DFT results

Pd<sub>10</sub>CdNi (C2/m)
functional: DFT-LDA
DOS near E<sub>F</sub> (about ±0.4 eV): 1.514 states/eV per atom
spin polarization near E<sub>F</sub>: -20.06 %
highest spin moment of any atom: 0.891 μB

MnRhPtAl(110) slab (F-43m), 4.3 Å film
functional: r2SCAN meta-GGA
workfunction: 4.7 eV

ThBrCl (P21/m)
functional: rVV10
G<sub>VRH</sub>: 17.11 GPa
E<sub>Hill</sub>: 43.55 GPa
VRH Poisson's ratio: 0.273

Pb<sub>4</sub>SnGeBr<sub>12</sub> (C2/m)
functional: GW (G0W0 from r2SCAN)
computed bandgap: 3.1 eV

Rh<sub>2</sub>Ni<sub>3</sub>, thin (001)-oriented layer, about 13 Å thick ({110} on the underlying cubic axes), with Pt for the outermost Ni
functional: DFT (PBEsol)
remark: doubtful
DOS near E<sub>F</sub> (about ±0.2 eV): 1.753 states/eV per atom
highest spin moment of any atom: 0.650 μB

SrLaIr (P3m1), V<sub>Ir</sub><sup>×</sup> center, 27-atom cell, from the pure elements
functional: r2SCAN+SOC
remark: doubtful: it includes the strain energy of another functional's geometry
energy of formation: 0.7 eV

LiTaNb<sub>2</sub>O<sub>8</sub> (P-1)
functional: r2SCAN meta-GGA
volumetric mass density: 6.059 g/cm3
average nearest-neighbor distance ⟨d<sub>NN</sub>⟩: 1.900 angstrom
length of lattice vector a: 5.030 angstrom
lattice constant b: 7.509 angstrom
c: 14.85 angstrom
mean Nb–neighbor distance (5 nearest neighbors): 1.960 angstrom

BeZnS<sub>2</sub> (Pna2<sub>1</sub>), V<sub>Be</sub><sup>×</sup> center, 32-atom cell, from the pure elements
functional: DFT (PBEsol)
remark: doubtful
energy of formation: 4.7 eV